Q: What does DFT (PBEsol) give for Mg2CdZnSe2S2 (C2)?
A: The transverse sound velocity v_t of the polycrystalline aggregate is 2.211 km s⁻¹, the Debye temperature from elastic constants is 257.3 K and the directionally averaged hole effective mass (harmonic mean) is 0.412 m_e.

Task: estimate the DFT (PBEsol) result for InAlB2P4 (Pmm2) (at 2.5 GPa) (remark: without LO-TO splitting).
Answer: highest optical phonon frequency at Γ 665 cm⁻¹

Q: What does DFT (PBEsol) give for Ta2CO (P-3m1)?
A: The elastic stiffness c33 is 574.3 GPa, the elastic stiffness c44 is 154.7 GPa, the VRH Poisson's ratio is 0.269, the longitudinal sound speed in the polycrystalline material is 5.812 km s⁻¹, the transverse sound velocity v_t of the polycrystalline aggregate is 3.269 km s⁻¹ and the Debye temperature from elastic constants is 485.2 K.

Task: estimate the rMS-RPBEl result for SrZnGa4 (P6/mmm).
Answer: average volume per atom 21.1 A^3/atom

Task: estimate the HSE06 hybrid DFT result for RuCuP (F-43m).
Answer: E_f -0.30 eV/atom

Q: What does r2SCAN meta-GGA give for Li2ScGaS4 (I-4) (remark: doubtful)?
A: The directionally averaged hole effective mass (harmonic mean) is 1.840 m_e.

Q: What does DFT (PBEsol) give for LaRu2Si2N (I4/mmm)?
A: The near-Fermi-level density of states (DOS, window half-width ≈ 0.2 eV) is 0.296 states/eV per atom, the Hill-averaged shear modulus G_H is 64.97 GPa, the Hill-averaged Young's modulus is 174.3 GPa, the elastic stiffness c11 is 252.5 GPa, the elastic stiffness c12 is 127.3 GPa and the elastic stiffness c13 is 153.8 GPa.

Q: What does DFT (PBEsol) give for A15 Zr3Au (remark: without LO-TO splitting)?
A: The highest optical phonon frequency at Γ is 240 cm⁻¹.